{"compound": "triclinic Hf₂TeSeS₈", "space_group": "P-1, no. 2", "method": "r2SCAN+D3(BJ)+SOC", "remark": "doubtful: the cell and its end members may not have kept one structure", "energy of mixing from HfTeS4 and HfSeS4 in the C2/m structure [meV/atom]": 4.879}